compound, symmetry, case, functional, result
ordered Hf₀.₅Ti₀.₅Ge(010) surface, "Amm2, orthorhombic", 3.8 Å thick, PBEsol, work function 4.17 eV
AgAu(10-10) surface, "R-3m, rhombohedral", 5.9 Å thick, PBE, density of states within about 0.2 eV of the Fermi level 0.403 states/eV per atom
HfZr3, P63/mmc, "Na substituting for Zr, 16.7% Na", PBEsol, lattice constant a 6.395 Å; lattice constant c 5.075 Å; mean distance from the doped site to its 12 nearest neighbours 3.190 Å; change in volume per atom 0.935 %
NiH(110) surface, "Fm-3m, cubic", 3.9 Å thick, LDA, theoretical band gap 0.00 eV